When Ni3Sn (P63/mmc) is calculated with PBEsol+SOC, the plasma energy (a) is 3.2 eV and the plasma energy (c) is 5.1 eV.